DFT results

trigonal ordered GaTe<sub>0.5</sub>S<sub>0.5</sub> in P-3m1 by HSEsol -> calculated E<sub>g</sub>^dir 1.452 eV
LaHS2 in P21/m, -2% uniaxial strain along [100] by r²SCAN -> calculated E<sub>g</sub>^dir 2.825 eV
rhombohedral Mg<sub>4</sub>SnSe<sub>2</sub>Te<sub>3</sub> in R3m, +2% biaxial (0001) strain at constant perpendicular cell length by HISS+SOC -> calculated E<sub>g</sub>^dir 1.628 eV, strain energy E<sub>s</sub> 7.693 meV per atom, average of the two in-plane principal stresses (tension taken as positive) 2.362 GPa
MgZnSe2 in R3m, -1.2% biaxial strain in the (0001) plane by evGW0@r2SCAN -> calculated E<sub>g</sub>^dir 3.390 eV
tetragonal ordered Mg<sub>0.75</sub>Zn<sub>0.25</sub>S in I-42m by r²SCAN -> calculated E<sub>g</sub>^dir 3.716 eV
Sr2TiGeO6 in Fm-3m by M06-2X -> calculated E<sub>g</sub>^dir 8.048 eV
orthorhombic Ga<sub>2</sub>SSe<sub>2</sub> in Imm2, ε<sub>biax</sub> = +2% in the (001) plane by M06 -> calculated E<sub>g</sub>^dir 2.953 eV
orthorhombic AlNbO<sub>4</sub> (aluminum niobate) in Cmmm, uniaxial strain ε = +3% along [100] by HSE06 -> calculated E<sub>g</sub>^dir 2.928 eV, strain energy E<sub>s</sub> 16.06 meV per atom, uniaxial tensile stress (negative in compression) 16.96 GPa
tetragonal PbAl<sub>2</sub>S<sub>4</sub> in I422 by GW (G0W0 from HSE06) -> calculated E<sub>g</sub>^dir 3.380 eV
InAlAsSb in Pmm2, -3.6% biaxial strain in the (100) plane, other dimensions held by LDA -> calculated E<sub>g</sub>^dir 0.491 eV
rhombohedral SiH in R-3m by LDA -> calculated E<sub>g</sub>^dir 2.177 eV
rhombohedral K<sub>3</sub>RbZnAs<sub>2</sub> in R3m by HSE06 -> calculated E<sub>g</sub>^dir 1.442 eV